Calculated properties

Ga2V3O8 [C2/c, no. 15] by r²SCAN+U -> formation energy -2.36 eV/atom
ordered In0.75Al0.25P [I-42m, no. 121] by r²SCAN+rVV10 -> formation energy -0.45 eV/atom
CaGe2 [P-3m1] by DFT-r2SCAN -> formation energy -0.54 eV/atom
Fe3Si [Pm-3m, no. 221] by DFT-r2SCAN -> formation energy -0.20 eV/atom; vs experiment: Fe3Si (Fm-3m): formation enthalpy = -93.8 kJ/mol (298 K)